## Mg6MnGa2(10-10) [P-62m, no. 189], 13.9 Å thin film
MS1 results
remark: not the ground state; doubtful: it includes the strain energy of another functional's geometry
surface energy: 0.7 J/m2

## Pt2B [Fddd, no. 70], point defect H_i^{0}, 24-atom simulation cell
rev-vdW-DF2 results
density of states within about 0.4 eV of the Fermi level: 0.277 states/eV per atom

## Sr7In3O2 [P2/m, no. 10]
SCAN+rVV10 results
density of states within about 0.4 eV of the Fermi level: 0.429 states/eV per atom

## Ca2GaAl2 [C2/m], (010) surface, 8.9 Å film
HSE06 results
calculated band gap: 0.0 eV

## Cs4Cu2SbBi [Amm2, no. 38], point defect Hg_Cu, site fraction 1/8
PET-OMat-S (machine-learned potential) results
substitution energy: -0.2 eV

## Ca3Cu4Ga4 [I-42m, no. 121]
PBEsol results
density of states within about 0.4 eV of the Fermi level: 0.464 states/eV per atom

## Ta2NbVN4 [P-6m2], (11-20) surface, 4.3 Å film
LDA results
work function: 3.8 eV

## InGa2P3 [P-4m2]
DD-RSH-CAM results
calculated widest gap near the Fermi level: 2.034 eV
calculated gap between filled and empty levels: 2.034 eV

## L12 Pd3Cu
PBEsol results
remark: doubtful
mean Fermi velocity: 3.366 10⁵ m/s

## Sr4Au2O [I4/mmm, no. 139]
r²SCAN results
formation energy: -1.3 eV/atom

## Sb4SSeTe4, point defect V_Sb^{0} (site 2 of 4) in a sheet, 20-atom simulation cell
HSE06 results
remark: doubtful
work function: 5.3 eV

## Cd4ZnSe2Te3(0 1 0) [Imm2, no. 44], 6.6 Å thin film
HSE06 results
calculated smallest direct gap: 2.040 eV

## Na3LiTi4Ir4Sn4 [P-43m, no. 215]
r²SCAN results
hole mass (harmonic mean over directions): 0.701 m_e
median energy of the optical transitions: 3.078 eV
energy of mixing from LiTiIrSn and NaTiIrSn in the F-43m structure: 5.316 meV/atom

## Ti2NbC, (100) thin film, roughly 10 angstroms thick, using the ordered phase's crystallographic axes, outermost titanium atoms replaced by hafnium
r²SCAN results
density of states within about 0.2 eV of the Fermi level: 0.880 states/eV per atom

## Cu2B2S3Se [C2, no. 5], point defect P_S (site 2 of 2), site fraction 1/12
MACE-MPA-0 (machine-learned potential) results
substitution energy: 0.7 eV

## Ca2LaRuO6 [R-3, no. 148]
LDA results
calculated gap between filled and empty levels: 0.103 eV

## BaMg2AuSi(1 0 0) [I4mm, no. 107], 9.1 Å thin film
r²SCAN results
mean distance to the nearest neighbour: 2.773 Å
distance between the film's outermost nuclei: 6.883 Å
shortest distance between two atoms: 2.472 Å

## Mg6S5Se(0 1 0) [C2/m, no. 12], 5.5 Å thin film
SCAN+rVV10 results
ionization energy: 4.8 eV

## PdCuSn2 [P-3m1, no. 164]
HSE06 results
remark: doubtful: it includes the strain energy of another functional's geometry
formation energy: -0.3 eV/atom

## Ca2Ir4NiP3 [P-4m2, no. 115]
PBEsol results
remark: doubtful: it relaxed to a cell whose proportions differ from the given one's by over 8%
density of states within about 0.4 eV of the Fermi level: 0.547 states/eV per atom

## Fe3PtNi2 [Cmmm]
MACE-MPA-0 (machine-learned potential) results
remark: without LO-TO splitting
highest zone-center phonon frequency: 239 cm-1

## CePtIn(10-10) [P-62m, no. 189], 19.5 Å thin film
MACE-MPA-0 (machine-learned potential) results
surface energy: 1.1 J/m2

## Mn4BeSn7 [Imm2], far pair
PBEsol results
remark: doubtful
net spin moment of the cell: 16.75 μB

## RuIrCu, (101) thin film, approx. thickness 10 Å, Ag instead of the outermost Cu
HSE06 results
density of states within about 0.2 eV of the Fermi level: 0.658 states/eV per atom